Computed values

amorphous InGaZnO4, O atom (bonded to 3 In and 1 Zn; 3.20 Å from the defect) at an O vacancy (charge +2; the missing O was bonded to 1 In, 1 Ga and 1 Zn; nearest metals In at 1.7 Å, Zn at 2.1 Å, Zn at 3.0 Å, Ga at 3.1 Å and Ga at 3.4 Å) by LAK on r²SCAN geometries (remark: such values missed their lab check; a learned potential made the glass; includes a lasting rearrangement of the glass) => electric quadrupole coupling constant C_Q of the O-17 nucleus -1.97 MHz
an adlayer of CH3 on Co/Si-terminated CoSi(100), 1.17 nm² cell by optB88-vdW//rev-vdW-DF2 (remark: not checked against measurements; the surface itself rearranges; at best metastable in rev-vdW-DF2) => ΔE_ads per adsorbate (mean, 13.7 nm^-2, negative = exothermic) -1.03 eV
Ir(111) bearing 3.9 terrace F per nm², etch step *IrF + *F → IrF2(g) (the Ir is an adatom, and takes F from the terrace), 1.02 nm² cell by rev-vdW-DF2//r²SCAN+rVV10 (remark: not checked against measurements) => E(adsorbed product, lowest form found) − E(reactant state) 0.45 eV
wurtzite Al₀.₇₅Sc₀.₂₅N in which Hf replaces 8.33% of the cations and C replaces 8.33% of the anions, stress-free, one quasi-random Al32Sc12Hf4C4N44 cell, lowest unconstrained path found for polarization reversal in 48 formula units by r²SCAN+rVV10 => transition-state volume per cation 23.23 Å3, (c/a)_TS 1.450, computed energy band gap (at the transition state) 2.36 eV
the reaction Ni(CH2CHCH2)(Cp)* → Ni(Cp)* + CH2CHCH2* on Ni(111) by rev-vdW-DF2 (remark: this method puts whole depositions too far uphill) => reaction energy relative to isolated adsorbed species, without coadsorbate interactions -1.52 eV
pristine, atomically flat Rh(100) surface of fcc Rh, 116 Å² surface cell by PBEsol + Boltzmann transport (remark: the same calculation in r2SCAN missed its lab check) => diffuse scattering fraction 1 - p (0 for specular scattering) 0.380, surface-scattering contribution to the resistivity–thickness product per surface, thick-film limit 2.55 μΩ cm nm, degree of diffuse electron scattering 1 - p without relaxation (0 when purely specular) 0.405, slope of film resistivity versus inverse thickness per surface, thick-film limit, if surface scattering were fully diffuse 6.70 μΩ cm nm
the gas-phase dissociative ionization e⁻ + GeCl(NH2) → Ge(NH2) + Cl⁺ + 2 e⁻ by PBE0-D3(BJ)//ωB97X-D3(BJ) (remark: not checked against measurements) => thermochemical threshold Eth(0 K) 17.14 eV
H adsorbed on clean W(110), coverage 3.5 nm⁻², removal of one surface atom as W(g), 0.85 nm² cell by RPBE//r²SCAN+rVV10 (remark: not checked against measurements; an upper bound) => lowest removal energy found among the sites, with any ligands supplied by the surface 9.36 eV
AlN(101̄0) with every surface Al capped by one NH₂ and every surface N by one H, reaction N-H* + GaMe3 → N-GaMe2* + CH4 (first ligand exchange), 0.93 nm² cell by r²SCAN+rVV10 => new Ga-N bond length in the product 1.85 Å
surface reaction SiF₃CH₃_ads → CH₃_ads + SiF₃_ads on CoSi₂(111), Si termination by rev-vdW-DF2 (remark: this method missed its lab check) => Ea from the adsorbed reactant 2.06 eV, apparent activation barrier, referenced to the gas-phase reactant 1.78 eV
HfZrO₄ (HZO) (Pc, monoclinic), H–F complex (Hᵢ–F_O), an ordered alloy, in its lowest form at each charge by HSE06 (remark: the pair may not be bound; not checked against measurements) => trap level Et − Ev (2+/0) 3.82 eV, pressure coefficient of the (+2/0) transition level relative to the valence band maximum -2 meV/GPa, d(EC − ET)/dp, +2/0 level 12 meV/GPa
amorphous InGaZnO_x (In/Ga/Zn molar ratio 5/1/3), O atom (bonded to 1 In and 3 Zn; 2.66 Å from the defect) at interstitial H (charge +1; as a hydroxyl; nearest metals Zn at 2.3 Å, In at 2.6 Å, In at 2.7 Å, In at 2.7 Å and Zn at 3.0 Å) by r2SCAN (remark: such values missed their lab check; a learned potential made the glass) => electric quadrupole coupling constant C_Q of the O-17 nucleus -2.51 MHz, quadrupolar asymmetry 0.60